Computed values

r2SCAN+rVV10//rev-vdW-DF2 run on SiCl3CH2CHCH2* → SiCl2CH2CHCH2* + Cl* on Ni/Si-terminated NiSi(111) (remark: the same calculation in rev-vdW-DF2 missed its lab check) finished: activation energy from the adsorbed reactant = 0.79 eV, E_TS relative to the gas-phase reactant = -1.26 eV